When interstitial Si near the interface of SiO2 on Si3N4 (2.4 Å into the amorphous Si3N4 from interface 1, bonded to 2 N + 1 O + 1 Si at charge +2, bonded to 2 N + 1 Si at charge -2, Fermi level at the VBM of amorphous Si3N4, against Si) is calculated with HISS (remark: one site in one model; includes a wider rearrangement of the stack; the defect moves or rebonds away from this site; its depth differs with its charge; not checked against measurements), the formation energy of the defect with charge q = -1 is 5.68 eV and the formation energy of the defect with charge q = -2 is 9.61 eV.

We ran RPBE//rev-vdW-DF2 on SiH$_{3}$ adsorbed on Ru/Si-terminated CsCl-type RuSi(110) precovered with 8.2 Si per nm² (periodic surface cell of 0.97 square nanometres) (remark: the same calculation in rev-vdW-DF2 missed its lab check on clean surfaces; a pose with a barely broken bond is lower; an adsorbed state may be short-lived) and found that its ΔE$_{form}$ (ref. SiH$_{4}$(g) and H$_{2}$(g)) is -0.40 eV and its change in adsorption energy relative to the clean surface (positive = weaker binding) is 0.42 eV.

We ran r2SCAN+rVV10//rev-vdW-DF2 on CH$_{3}$CH(CH$_{3}$)NCHCHNC(CH$_{3}$)CH$_{3}$ on the (111) surface of nickel (remark: the same calculation in rev-vdW-DF2 missed its lab check) and found that its formation energy taking CH$_{4}$(g), NH$_{3}$(g) and H$_{2}$(g) as reference states is 6.71 eV.

When CH$_{2}$CH$_{2}$OH on Ru(0001) in the presence of preadsorbed acac (2.5 ligands/nm²) (1.59 nm² cell, acac: acetylacetonate) is calculated with RPBE//rev-vdW-DF2 (remark: the same calculation in rev-vdW-DF2 missed its lab check on clean surfaces), the formation energy taking CH$_{4}$(g), H$_{2}$O(g) and H$_{2}$(g) as reference states is 2.79 eV.

When Ni(cyclo[CCHCHCHCH])(CH$_{2}$CHCH$_{2}$) adsorbed at Ni$_{2}$Al$_{3}$(10$\bar{1}$1) terminated by Al is calculated with optB88-vdW//rev-vdW-DF2 (remark: the same calculation in rev-vdW-DF2 missed its lab check; an adsorbate's ring lies on the surface, and has nearly left its metal), the E$_{f}$ [reference phases: Ni(s), CH$_{4}$(g), H$_{2}$(g)] is 6.39 eV.

When O interstitial in amorphous In-Ga-Zn-O (In:Ga:Zn = 4:2:3) (site hosting a peroxo group at defect charge 0, one O neighboring Zn at 1.91 Å and In at 2.18 Å, its partner three In at 2.22, 2.28 and 2.31 Å, Fermi level at the bottom of the conduction band, with respect to 1/2 O$_{2}$) is calculated with HISS (remark: a learned potential made the glass; not checked against measurements, and a related check on crystals missed; a single hole may be bound too weakly; one site in one model; a lower form of another sort isn't counted), the formation energy at charge -1 is -0.19 eV.

When near-interfacial oxygen vacancy in the HfSiO$_{4}$/Si(001) system (0.8 Å into the amorphous HfSiO4 from interface 1, the upper (001) face of Si against HfSiO4, at a site bonded to 2 Si, Fermi level at the VBM of Si, against O2 molecules) is calculated with HSE06 (remark: one site in one model; a nearby site is lower; a lower state of another sort isn't counted; a lower structure may be missing; not checked against measurements), the formation energy of the defect with charge q = +2 is 5.77 eV.

When Al(EtCp)(CH3) adsorbed on Al-terminated NiAl(100) is calculated with optB88-vdW//rev-vdW-DF2 (remark: the same calculation in rev-vdW-DF2 missed its lab check; an adsorbate's ring lies on the surface, and has nearly left its metal; some starts fell apart, so it may be short-lived), the E$_{f}$ [reference phases: Al(s), CH$_{4}$(g), H$_{2}$(g)] is 5.06 eV.

We ran r2SCAN+rVV10//rev-vdW-DF2 on atomic Al adsorbed on Rh(211) precovered with 5.6 Al per nm² (1.07 nm² cell) (remark: the same calculation in rev-vdW-DF2 missed its lab check on clean surfaces; the slab's lower magnetic state isn't used) and found that its E$_{f}$ vs. bulk Al is -1.45 eV and its change in adsorption energy relative to the clean surface (positive = weaker binding) is 0.77 eV.

When CCHCHCCCHCHC on the (111) surface of platinum is calculated with r2SCAN+rVV10//rev-vdW-DF2 (remark: the same calculation in rev-vdW-DF2 missed its lab check), the ΔE$_{form}$ (ref. CH$_{4}$(g) and H$_{2}$(g)) is 9.67 eV.

When an interface-adjacent O vacancy for o-HfO$_{2}$(100) on a-Al$_{2}$O$_{3}$ (4.2 Å into the amorphous Al2O3 from interface 1, at a site bonded to 3 Al, Fermi level at the VBM of orthorhombic HfO2, against O2 molecules) is calculated with HSE06 (remark: one site in one model; not converged with the cell's size; a lower structure may be missing; not checked against measurements), the formation energy of the defect with charge q = +2 is -0.98 eV.

When Si on Al's site near the interface of Al2O3 on Si(001) (7.1 Å into the amorphous Al2O3 from interface 2, the lower (001) face of Si against Al2O3, at a site bonded to 5 O, Fermi level at the VBM of Si, against Si and fcc Al) is calculated with r²SCAN (remark: one site in one model; includes a wider rearrangement of the stack; not converged with the cell's size; not checked against measurements), the formation energy of the defect with charge q = +1 is 1.06 eV.